| Formula | Symmetry | Case | Functional | Remark | Result |
|---|---|---|---|---|---|
| CuK2F2Br2 | #12 | - | r2SCAN | doubtful | mh* (harmonic average over directions) 1.526 m_0 |
| BiFe2SbO8 | #71 | - | LDA+U | not the ground state; doubtful: it includes the strain energy of another functional's geometry | ΔE_mix vs. Cmmm FeBiO4 and Cmmm FeSbO4 5.715 meV/atom |
| MoNb2TiN4 | #25 | - | HSE06 | - | V/N 10.0 Å³/atom |
| La2BiO2 | I4/mmm | - | r2SCAN | - | average DOS within approximately ±0.4 eV of the Fermi level 0.159 states/eV per atom |
| IrNaRbCsCl6 | #216 | - | LDA | - | theoretical band gap Eg 1.28 eV |
| LuNaO2 | #194 | under an applied pressure of 2 GPa | r2SCAN | - | V/N 13.0 Å³/atom |
| Sn2RuIrCa | #119 | - | PBEsol | - | bulk modulus 102 GPa |
| CuKO | #139 | +1.5% biaxial strain parallel to (001) | HSE06 | - | softest optical mode frequency at q = 0 (negative if unstable) 65.48 cm⁻¹ |